Simulation summary

a free-standing (-101) film of 8 cation layers cut from monoclinic (P21/c) ZrO2, with 1 NH3 taken up on each face per 35 Å² cell | one-shot HSE06 on r2SCAN+rVV10 orbitals and geometries (remark: not checked against measurements) | surface energy per unit area (mean of both faces, relative to the crystal and free NH3 at 0 K): 0.91 J m-2 | formation energy relative to monoclinic P21/c bulk and gas-phase NH₃ at 0 K: 250.2 meV per cation | [E(slab + n NH₃) − E(bare slab) − n E(NH₃)]/n: -1.018 eV
slab model of the tetragonal HfO₂ (101) surface (P42/nmc, free-standing, 5 cation layers), indexed on a 3.6 × 3.6 × 5.2 Å cell, with 1 HF taken up on each face per 45 Å² cell | one-shot HSE06 on r2SCAN+rVV10 orbitals and geometries (remark: not checked against measurements) | surface energy per unit area (mean of both faces, relative to the crystal and free HF at 0 K): 0.39 J m-2 | formation energy relative to monoclinic P21/c bulk and gas-phase HF at 0 K: 264.0 meV per cation | E(parent bulk) − E(monoclinic P21/c bulk): 155.5 meV per cation | [E(slab + n HF) − E(bare slab) − n E(HF)]/n: -2.271 eV
slab model of the tetragonal Hf₀.₅Zr₀.₅O₂ (100) surface (P42/nmc, free-standing, 8 cation layers), indexed on a 3.6 × 3.6 × 5.2 Å cell, Hf and Zr in alternate planes, with 1 × (O replaced by 2 F) on each face per 37 Å² cell | LDA on r2SCAN+rVV10 geometries (remark: not checked against measurements; it may have no barrier to the lower form; only metastable) | surface energy per unit area (mean of both faces, relative to the crystal and free HF and H2O at 0 K): 0.41 J m-2 | energy above the monoclinic bulk (space group P21/c), with HF and H₂O referenced to the free molecules at 0 K: 203.7 meV per cation | absolute electrostatic potential energy difference between the vacuum regions on either side of the slab: 0.00 eV
free-standing slab model of the anatase (I41/amd) TiO₂ (001) surface containing 8 cation layers, bare | LDA on r2SCAN+rVV10 geometries (remark: not checked against measurements) | surface energy per unit area (mean of both faces): 1.33 J m-2 | absolute electrostatic potential energy difference between the vacuum regions on either side of the slab: 0.00 eV